First-principles data

| formula | symmetry | functional | spectral extent of optical hyperbolicity [eV] | mean ε2 over 800–2500 nm (interband only, no Drude term) |
|---|---|---|---|---|
| HfZr2Ga | P4/mmm | r²SCAN | 0.00 | 51 |
| Sr2LaAl9 | R-3m | r²SCAN | 0.00 | 58 |
| tetragonal Al5 Ni1 Rh4 | P4/mmm, #123 | r²SCAN | 0.00 | 28 |
| monoclinic Ca2 N4 Ta1 Zr1 | P2/m, #10 | r²SCAN | 0.00 | 1.3 |
| hexagonal Co1 Th6 Tl2 | P-62m, #189 | r²SCAN | 0.00 | 65 |
| tetragonal Ga2 Mg1 Sn1 | P4/mmm, #123 | r²SCAN | 0.00 | 65 |
| Sr2NiPd4Ga3 | P-4m2 | r²SCAN | 0.00 | 38 |
| Ba2PdPt3Ge4 | P-4m2 | r²SCAN | 0.00 | 38 |
| tetragonal Cu2 Ni1 Zn5 | I4/mmm, #139 | r²SCAN | 0.00 | 15 |
| orthorhombic Hf1 Pt1 Zr1 | Fmmm, #69 | r²SCAN | 0.00 | 49 |
| TiTaMo | Cmcm | r²SCAN | 0.00 | 48 |
| tetragonal In1 Sr4 Zn3 | I4/mmm, #139 | r²SCAN | 0.00 | 29 |
| monoclinic Au2 Ge2 Pt1 Sn2 | C2/m, #12 | r²SCAN | 0.00 | 46 |
| hexagonal Au1 Ba2 P2 Pd1 | P-6m2, #187 | r2SCAN+rVV10 | 0.29 | 11 |
| orthorhombic Ga1 Hf4 Zn3 | Pmm2, #25 | r²SCAN | 0.00 | 24 |
| trigonal Ag2 Br9 Cs3 Pd1 | P-3m1, #164 | r2SCAN+rVV10 | 0.00 | 14 |
| tetragonal Ag1 Ir2 Mg2 Zn5 | P4/mbm, #127 | r²SCAN | 0.00 | 53 |
| orthorhombic O1 Pt1 Sc3 | Cmcm, #63 | r²SCAN | 0.00 | 31 |
| Ni8ZnGe2 | Immm | r²SCAN | 0.00 | 53 |
| Lu3Pd4 | R-3 | r²SCAN | 0.00 | 47 |
| MnRh4Al5 | P4/mmm | r²SCAN | 0.00 | 33 |
| tetragonal Se4 Ta1 | P4/mcc, #124 | r²SCAN | 0.32 | 5.6 |
| tetragonal Al3 Au4 Cu1 La2 | P-4m2, #115 | r²SCAN | 0.00 | 39 |
| orthorhombic Ba2 Sr3 Zn2 | Cmmm, #65 | r²SCAN | 0.00 | 25 |
| rhombohedral Ga1 Ta2 V3 | R-3m, #166 | r²SCAN | 0.00 | 53 |
| orthorhombic Ca2 Sn1 Zn1 | Amm2, #38 | r²SCAN | 0.00 | 18 |
| tetragonal Nb2 W1 | I4/mmm, #139 | r²SCAN | 0.00 | 32 |
| Ag5Zn6Al | Immm | r²SCAN | 0.00 | 32 |
| hexagonal As2 Co1 Hf6 | P-62m, #189 | r²SCAN | 0.00 | 30 |
| monoclinic Bi4 Ni3 | C2/m, #12 | r²SCAN | 0.00 | 53 |
| Ag4Ge2Te5 | R-3m | r2SCAN+rVV10 | 0.00 | 22 |
| monoclinic La1 Pd1 Zn11 | C2/m, #12 | r²SCAN | 0.00 | 53 |